Simulation summary

Pr2Co15Ga2 [R-3m, no. 166] by DFT-r2SCAN (remark: 4f levels left out) => computed band gap 0.00 eV
InGa3Te4 [P63mc] by DFT-HSE06 => computed band gap 1.19 eV
CuGa2AsSe2 [I-4m2, no. 119] by DFT-HSE06 => computed band gap 0.87 eV
Sr4Se3S [Pm-3m, no. 221] by G0W0 with spin-orbit coupling => computed band gap 3.99 eV
ThTiO4 [I41/amd] by DFT-r2SCAN => computed band gap 4.34 eV
TaNbO5 [Pnma, no. 62] by DFT-HSE06 => computed band gap 3.94 eV
Na2TiNbSi2O8(PO4) [Cc, no. 9] by PBE0 => computed band gap 5.44 eV
HoMn2Ge2 [I4/mmm, no. 139] by DFT-r2SCAN (remark: 4f levels left out) => computed band gap 0.00 eV